First-principles data

MgGa₂ in Fd3̄m / MN12-SX / calculated band gap 0.00 eV
Ga₂AlNP₂ in P3m1, (0001) biaxial strain, ε∥ = +3%, ε⊥ = 0 / WC / calculated band gap 0.00 eV
HfZrPtSe6 in P3m1, +3.38% shear strain between [11-20] and [1-100] / HSE06+D3(BJ) (remark: doubtful: the gap is so narrow that the bands may be crossed or inverted) / calculated band gap 0.08 eV
ZrRhPtIn in I-4m2 / DFT-HSE06 / calculated band gap 0.00 eV
K₃TeF in Pm3̄m / DFT-HSE06 / calculated band gap 3.37 eV
CdGa₂SiN₄ in I4̄2m, at a pressure of 10 GPa / DD-RSH-CAM / calculated band gap 3.63 eV
SrCa2F6 in P-31m, +1.6% biaxial strain in the (0001) plane / HISS / calculated band gap 9.82 eV
Fr₄CuBr₃ in Cmmm / optB88-vdW / calculated band gap 2.14 eV